| Crystal | System | Method | Remark | eQV_zz/h at the ⁷⁵As nucleus [MHz] | Asymmetry parameter of the electric-field-gradient (EFG) tensor | Voronoi atomic spin population ρ [electrons] | l = 0 projected spin population in the atom's PAW sphere [electrons] | p contribution to the site's PAW-sphere spin magnetisation [electrons] | d-orbital spin population in the atom's PAW sphere [electrons] |
|---|---|---|---|---|---|---|---|---|---|
| zinc blende GaAs | Ga_As–Si_As center, charge +1, spin 1, about Cs symmetry, nucleus: As with 4 Ga at 2.45 to 2.48 Å, 3.88 Å from the atom with the most spin, mean of 2 alike | HSE | the ground state is unsure | 29.1 | 0.29 | 0.039 | 0.002 | 0.021 | 0.001 |